Formula & Symmetry & System & Theory & Electron affinity [eV] \\
\hline
Cd3Hg2Te5 & Imm2 & (100) surface, 4.6 Å film & DFT-PBEsol & 3.5 \\